Task: estimate the G0W0@r2SCAN (with r2SCAN's spin-orbit coupling added) result for triclinic BiMoO4 (No. 2).
Answer: theoretical least direct gap by G0W0 with spin-orbit coupling 2.44 eV and theoretical excess of the least direct gap over the band gap by G0W0 with spin-orbit coupling 0.11 eV

Task: estimate the G0W0@r2SCAN (with r2SCAN's spin-orbit coupling added) result for calcite-type gallium borate.
Answer: theoretical least direct gap by G0W0 with spin-orbit coupling 7.37 eV and theoretical excess of the least direct gap over the band gap by G0W0 with spin-orbit coupling 0.00 eV

Task: estimate the G0W0@r2SCAN (with r2SCAN's spin-orbit coupling added) result for zincblende magnesium selenide.
Answer: theoretical least direct gap by G0W0 with spin-orbit coupling 4.51 eV and theoretical excess of the least direct gap over the band gap by G0W0 with spin-orbit coupling 0.00 eV

Task: estimate the G0W0@r2SCAN (with r2SCAN's spin-orbit coupling added) result for orthorhombic InSbSe3 (No. 62).
Answer: theoretical least direct gap by G0W0 with spin-orbit coupling 1.82 eV and theoretical excess of the least direct gap over the band gap by G0W0 with spin-orbit coupling 0.18 eV

Q: What does G0W0@r2SCAN (with r2SCAN's spin-orbit coupling added) give for trigonal Mg2ZnAs2 (No. 156)?
A: The theoretical least direct gap by G0W0 with spin-orbit coupling is 1.60 eV and the theoretical excess of the least direct gap over the band gap by G0W0 with spin-orbit coupling is 0.26 eV.

Q: What does G0W0@r2SCAN (with r2SCAN's spin-orbit coupling added) give for monoclinic MgHg2Cd2Se5 (No. 5)?
A: The theoretical least direct gap by G0W0 with spin-orbit coupling is 1.29 eV and the theoretical excess of the least direct gap over the band gap by G0W0 with spin-orbit coupling is 0.00 eV.

Task: estimate the G0W0@r2SCAN (with r2SCAN's spin-orbit coupling added) result for triclinic Ga2TeS5 (No. 1).
Answer: theoretical least direct gap by G0W0 with spin-orbit coupling 3.01 eV and theoretical excess of the least direct gap over the band gap by G0W0 with spin-orbit coupling 0.21 eV

Q: What does G0W0@r2SCAN (with r2SCAN's spin-orbit coupling added) give for orthorhombic BaSrTa2O7 (No. 71)?
A: The theoretical least direct gap by G0W0 with spin-orbit coupling is 4.68 eV and the theoretical excess of the least direct gap over the band gap by G0W0 with spin-orbit coupling is 0.48 eV.

Q: What does G0W0@r2SCAN (with r2SCAN's spin-orbit coupling added) give for As16S17 (P2)?
A: The theoretical least direct gap by G0W0 with spin-orbit coupling is 3.04 eV and the theoretical excess of the least direct gap over the band gap by G0W0 with spin-orbit coupling is 0.15 eV.

Task: estimate the G0W0@r2SCAN (with r2SCAN's spin-orbit coupling added) result for tetragonal AgHg2AlS4 (No. 121).
Answer: theoretical least direct gap by G0W0 with spin-orbit coupling 1.64 eV and theoretical excess of the least direct gap over the band gap by G0W0 with spin-orbit coupling 0.02 eV

Q: What does G0W0@r2SCAN (with r2SCAN's spin-orbit coupling added) give for defect chalcopyrite zinc aluminum selenide?
A: The theoretical least direct gap by G0W0 with spin-orbit coupling is 3.85 eV and the theoretical excess of the least direct gap over the band gap by G0W0 with spin-orbit coupling is 0.00 eV.

Q: What does G0W0@r2SCAN (with r2SCAN's spin-orbit coupling added) give for monoclinic Li2Sn2S3 (No. 15)?
A: The theoretical least direct gap by G0W0 with spin-orbit coupling is 1.51 eV and the theoretical excess of the least direct gap over the band gap by G0W0 with spin-orbit coupling is 0.37 eV.

Task: estimate the G0W0@r2SCAN (with r2SCAN's spin-orbit coupling added) result for γ-bismuth tungstate.
Answer: theoretical least direct gap by G0W0 with spin-orbit coupling 3.58 eV and theoretical excess of the least direct gap over the band gap by G0W0 with spin-orbit coupling 0.00 eV

Task: estimate the G0W0@r2SCAN (with r2SCAN's spin-orbit coupling added) result for monoclinic HfMo2O8 (hafnium molybdate) (No. 12).
Answer: theoretical least direct gap by G0W0 with spin-orbit coupling 5.18 eV and theoretical excess of the least direct gap over the band gap by G0W0 with spin-orbit coupling 0.13 eV

Q: What does G0W0@r2SCAN (with r2SCAN's spin-orbit coupling added) give for Li2Pb2S3 (C2/m)?
A: The theoretical least direct gap by G0W0 with spin-orbit coupling is 1.75 eV and the theoretical excess of the least direct gap over the band gap by G0W0 with spin-orbit coupling is 0.40 eV.

Task: estimate the G0W0@r2SCAN (with r2SCAN's spin-orbit coupling added) result for Bi3InS6 (P21/m).
Answer: theoretical least direct gap by G0W0 with spin-orbit coupling 1.49 eV and theoretical excess of the least direct gap over the band gap by G0W0 with spin-orbit coupling 0.00 eV

Task: estimate the G0W0@r2SCAN (with r2SCAN's spin-orbit coupling added) result for tetragonal In2SeS2 (No. 109).
Answer: theoretical least direct gap by G0W0 with spin-orbit coupling 3.16 eV and theoretical excess of the least direct gap over the band gap by G0W0 with spin-orbit coupling 0.00 eV

Task: estimate the G0W0@r2SCAN (with r2SCAN's spin-orbit coupling added) result for Li2CdGeS4 (Pmn21).
Answer: theoretical least direct gap by G0W0 with spin-orbit coupling 4.07 eV and theoretical excess of the least direct gap over the band gap by G0W0 with spin-orbit coupling 0.00 eV

Task: estimate the G0W0@r2SCAN (with r2SCAN's spin-orbit coupling added) result for tetragonal Mg3CdTe4 (No. 115).
Answer: theoretical least direct gap by G0W0 with spin-orbit coupling 3.14 eV and theoretical excess of the least direct gap over the band gap by G0W0 with spin-orbit coupling 0.00 eV

Task: estimate the G0W0@r2SCAN (with r2SCAN's spin-orbit coupling added) result for rhombohedral GeAs2Te4 (No. 166).
Answer: theoretical least direct gap by G0W0 with spin-orbit coupling 0.42 eV and theoretical excess of the least direct gap over the band gap by G0W0 with spin-orbit coupling 0.14 eV

Task: estimate the G0W0@r2SCAN (with r2SCAN's spin-orbit coupling added) result for hexagonal Sr3Te2O9 (No. 194).
Answer: theoretical least direct gap by G0W0 with spin-orbit coupling 5.26 eV and theoretical excess of the least direct gap over the band gap by G0W0 with spin-orbit coupling 0.00 eV

Q: What does G0W0@r2SCAN (with r2SCAN's spin-orbit coupling added) give for orthorhombic GaAlN2 (No. 33)?
A: The theoretical least direct gap by G0W0 with spin-orbit coupling is 4.89 eV and the theoretical excess of the least direct gap over the band gap by G0W0 with spin-orbit coupling is 0.00 eV.

Task: estimate the G0W0@r2SCAN (with r2SCAN's spin-orbit coupling added) result for rhombohedral Cd3GaSbTe3 (No. 160).
Answer: theoretical least direct gap by G0W0 with spin-orbit coupling 0.85 eV and theoretical excess of the least direct gap over the band gap by G0W0 with spin-orbit coupling 0.00 eV

Q: What does G0W0@r2SCAN (with r2SCAN's spin-orbit coupling added) give for α-gallium germanium telluride?
A: The theoretical least direct gap by G0W0 with spin-orbit coupling is 1.03 eV and the theoretical excess of the least direct gap over the band gap by G0W0 with spin-orbit coupling is 0.00 eV.